Calculated properties

Q: What does PBEsol give for diffusion of the Si vacancy along the coincidence interface of tetragonal MoSi2(110) with N-terminated wurtzite AlN(000-1) (near-coincidence 4:9 cell, rotated through 0.1°, AlN layer under -2.8% and -3.1% in-plane strain) (remark: the same calculation in r2SCAN missed its lab check; an idealized interface)?
A: The Em along [-111] is 0.88 eV, the migration barrier in the plane, perpendicular to [-111] is 1.45 eV, the migration barrier along the easiest direction, referenced to bulk is 0.30 eV and the migration barrier in the easiest direction minus the bulk's, plus the segregation energy is -0.88 eV.

Task: estimate the r2SCAN result for an O atom (bonded to 3 In; 3.22 Å from the defect) at an O vacancy holding one H (charge +1; as H on metal; the missing O was bonded to 3 In and 1 Zn; nearest metals In at 2.1 Å, In at 2.2 Å, Zn at 2.4 Å, In at 2.8 Å and In at 3.4 Å) in amorphous multicomponent oxide with In, Ga and Zn cations in a mole ratio of 10:1:1 (remark: not checked against measurements; a learned potential made the glass; without the cell's charged background, about 0.2 eV higher per unit of positive charge; with the core hole its sign may differ).
Answer: initial-state O 1s core-level binding energy shift relative to the O average in the defect-free film -0.34 eV and initial-state O 1s core-level binding energy shift relative to the same atom in the defect-free structure -0.26 eV

Task: estimate the HSE06-D3//r2SCAN+rVV10 result for SiMe3(OH) adsorbed on Si0.5Ge0.5(100)-(2×1), with one H on each dimer atom (molecular adsorption, coverage 0.82 nm⁻²) (remark: not checked against measurements; one random arrangement of the alloy).
Answer: electronic adsorption energy ΔE_ads, exothermic negative -0.50 eV

Q: What does r2SCAN+rVV10 + harmonic transition-state theory on rescaled r2SCAN geometries and vibrations give for interstitial argon (Ar_i) diffusion in ruthenium monoaluminide (RuAl) in Pm-3m, cubic (in a 1 bar argon atmosphere, treated as a dilute solid solution with no compound phases) (remark: not checked against measurements; the small cell strains the interstitial, raising its energy; the small cell strains the saddle, raising its energy; the barrier differs much at the rougher settings that chose the path; rough, as the barrier is comparable to kT)?
A: The log₁₀ of the permeability Φ (atoms m⁻¹ s⁻¹) at 100 °C is -142.4, the log₁₀ of the permeability Φ (atoms m⁻¹ s⁻¹) at 400 °C is -72.1 and the log₁₀ of the permeability Φ (atoms m⁻¹ s⁻¹) at 800 °C is -39.4.

Q: What does transition-state theory on r2SCAN+rVV10 give for MoCl5 adsorbed on a full inhibitor layer of dichlorodimethylsilane (bound by SiMe2Cl2 + H* → SiC2H6Cl* + HCl; 2.8 per nm²), less one molecule per cell, on a-SiO2 with an OH site density of 4.1 sites/nm² (1.45 nm² of surface per supercell) (remark: not checked against measurements; one patch of a glass that a learned potential made; the slab has a lower form; with estimated vibrations)?
A: The Arrhenius desorption activation energy of the intact molecule at 400 °C is 0.52 eV, the log10 of the prefactor of molecular desorption in s⁻¹ at 400 °C is 16.5, the log10 of the first-order rate constant for molecular desorption in s⁻¹ at 250 °C is 11.5 and the log10 of the first-order rate constant for molecular desorption in s⁻¹ at 400 °C is 12.6.

Q: What does r2SCAN+rVV10 give for HfCl4 adsorbed on a full inhibitor layer of 3-hexyne (bound by hexyne → C6H9* + ½ H2; 3.4 per nm²) on clean tungsten (110) surface (1.48 nm² of surface per supercell) (remark: not checked against measurements)?
A: The molecular adsorption energy (negative if bound) is -0.48 eV.

Task: estimate the r2SCAN+rVV10//rev-vdW-DF2 result for the reaction SiH3Cl* → SiH3* + Cl* on Cu(111) (remark: the same calculation in rev-vdW-DF2 missed its lab check).
Answer: barrier height from the adsorbed reactant to the transition state 0.30 eV and apparent activation energy relative to the gas-phase reactant -0.50 eV

Task: estimate the ωB97X-D3(BJ) result for an intermediate of the gas-phase ligand exchange Ga(CH3)3 + BH3 → GaH(CH3)2 + BH2CH3 (singlet, with both the old and the new bonds).
Answer: boron–carbon distance for the bond that the reaction forms 1.68 Å and B-C Mayer bond order (bond formed by the reaction) 0.88

Q: What does r2SCAN + T-matrix and Boltzmann transport give for arsenic incorporated on the zinc sublattice (As_Zn) in IGZO (ZnInGaO4) in R3m, rhombohedral (ordered cell, q = +1, no phonon-electron scattering, isotropic average) (remark: this method missed its lab check on dopants that give free carriers; the defect's scattering is probably a little low; the real, disordered material conducts heat much less well)?
A: The n_defect for a 10% reduction in κL at room temperature is 1.8e+19 cm⁻³ and the n_defect for a 50% reduction in κL at room temperature is 3.9e+20 cm⁻³.

Task: estimate the ωB97M-V//PBE0-D3(BJ) in PySCF result for the gas-phase reaction ZrCl3 → ZrCl2 + Cl (remark: not checked against measurements; a ground state's spin is unsure).
Answer: reaction enthalpy at 298 K 512.2 kJ mol⁻¹

Q: What does ωB97M-V/C-PCM//B3LYP-D4 give for the aqueous cleavage of the Ge-S bond of Ge(OH)3-SGeH3 (a cluster model of sulfur-passivated germanium) by F⁻ (microsolvated by 3 extra waters, 1 mol/L etchant, associative route) (remark: this method missed its lab check; the change with temperature is unreliable)?
A: The lg(k/s⁻¹) per bond from Eyring theory at 80 °C and c(etchant) = 1 mol/L is 7.2.

Task: estimate the a collision-limit estimate on ωB97M(2)//PBE0-D3(BJ) result for the gas-phase reaction PMeCl2 → PCl2 + Me (remark: not checked against measurements).
Answer: upper limit of log10 k∞ (k∞ in s⁻¹) at 200 °C -14.8, upper limit of log10 k∞ (k∞ in s⁻¹) at 300 °C -9.0 and upper limit of log10 k∞ (k∞ in s⁻¹) at 400 °C -5.0